DFT results

| formula | space group | case | theory | remark | top zone-centre optical mode [cm^-1] |
|---|---|---|---|---|---|
| In₄AsPSb₂ | I4̄, no. 82 | - | GGA-PBEsol | without LO-TO splitting | 298 |
| TiNbCN | R3̄m, no. 166 | - | GGA-PBEsol | without LO-TO splitting | 684 |
| CsSiS3 | P-1 | +0.75% uniaxial strain along [100] | r²SCAN | without LO-TO splitting | 558 |
| CaAg₃Al₂ intermetallic | Cmmm, no. 65 | - | HSE | without LO-TO splitting | 366 |
| CaIn2O4 | Fd-3m | -3.6% biaxial strain in the (001) plane | r²SCAN | without LO-TO splitting | 611 |
| Ca2SeH2 | P-3m1 | - | optB88-vdW | without LO-TO splitting | 982 |
| lithium hydroselenide (LiHSe) | Cc, no. 9 | under uniaxial strain of -1.6% in the [001] direction | GGA-PBEsol | without LO-TO splitting | 2231 |
| AlIn₃S₄ (aluminum indium sulfide) | Pm3̄m, no. 221 | - | LDA | without LO-TO splitting | 248 |
| SrCoO6I | P312 | - | r²SCAN | without LO-TO splitting | 708 |
| fluorite-type AuIn₂ | - | uniaxially strained by +1.6% along [111], zero transverse strain | GGA-PBEsol | without LO-TO splitting | 116 |
| CaAl₂Ge₂O₈ | P3̄, no. 147 | - | rigid-ion Morse (force field) | without LO-TO splitting | 974 |
| LiKHgTe (lithium potassium mercury telluride) | F4̄3m, no. 216 | - | PET-OMat-S (machine-learned potential) | without LO-TO splitting | 145 |
| Pb₂TiNbO₆ (lead titanium niobium oxide) | P4/mmm, no. 123 | - | PET-OMat-S (machine-learned potential) | without LO-TO splitting | 588 |
| TiMnRhPb intermetallic | F4̄3m, no. 216 | - | r²SCAN | without LO-TO splitting | 226 |
| BaSrAu₂P₂ (barium strontium gold phosphide) | P3̄m1, no. 164 | - | vdW-DF2 | without LO-TO splitting | 153 |
| ZrSnO₄ (zirconium tin oxide) | P2₁/c, no. 14 | - | r²SCAN | without LO-TO splitting | 764 |
| Ni₇Cu intermetallic | Fm3̄m, no. 225 | - | MACE-MPA-0 (machine-learned potential) | without LO-TO splitting | 280 |
| MgHg₂Se₃ (magnesium mercury selenide) | P6₃mc, no. 186 | - | PET-MAD-S 1.6 (machine-learned potential) | without LO-TO splitting | 299 |
| Zr2TaNbGe2 | Immm | +3% biaxial strain in the (001) plane | HSE | without LO-TO splitting | 249 |
| TiPt2 | Immm | - | r²SCAN | without LO-TO splitting | 220 |
| La2SH4 | R-3m | - | PET-OMat-S+D3(BJ) (machine-learned potential) | without LO-TO splitting | 1130 |
| Ca₆Ge₂O | Fm3̄m, no. 225 | - | SG4 | without LO-TO splitting | 350 |
| cadmium peroxide (CdO₂) | Pa3̄, no. 205 | fixed ZnO₂ cell | HSE | without LO-TO splitting | 1132 |
| LaIrZn | P-6m2 | +2.4% uniaxial strain along [1-100] | rev-vdW-DF2 | without LO-TO splitting | 206 |
| ZnPd₂Cu intermetallic | Fm3̄m, no. 225 | fixed MgPd₂Cu cell | GGA-PBEsol | without LO-TO splitting | 193 |
| LaAu5Zn | I-4m2 | - | GGA-PBEsol | without LO-TO splitting | 182 |
| KCl₂ (potassium chloride) | I4/mmm, no. 139 | - | r²SCAN | without LO-TO splitting | 379 |
| CaMgNi₄ intermetallic | F4̄3m, no. 216 | - | r²SCAN | without LO-TO splitting | 286 |
| Ag₂CaSrCl₆ (silver calcium strontium chloride) | R3, no. 146 | - | GGA-PBEsol | without LO-TO splitting | 230 |
| Ti₂Bi intermetallic | I4/mmm, no. 139 | biaxially strained by +2% in the (100) plane | r²SCAN | without LO-TO splitting | 275 |
| Ge₄SSe₂Te | R3m, no. 160 | - | PET-MAD-S 1.6 (machine-learned potential) | without LO-TO splitting | 253 |
| Ni2Ga2Al | P-3m1 | +1% biaxial strain in the (0001) plane, other dimensions held | HSE | without LO-TO splitting | 336 |